* InGaZnO$_4$ in the amorphous state, O atom (neighbours Ga at 1.82 Å (which has 4 O), Zn at 1.91 Å (4 O), In at 2.27 Å (6 O); 1.47 Å from the defect) at an O vacancy (charge +2; the missing O was bonded to 1 In and 2 Ga; nearest metals Ga at 1.9 Å, Ga at 2.2 Å, In at 2.3 Å, Zn at 2.8 Å and Zn at 2.9 Å): HSE06 on r2SCAN geometries (remark: such values missed their lab check; a learned potential made the glass) quadrupole coupling C_Q of ¹⁷O 4.56 MHz, field-gradient asymmetry η 0.46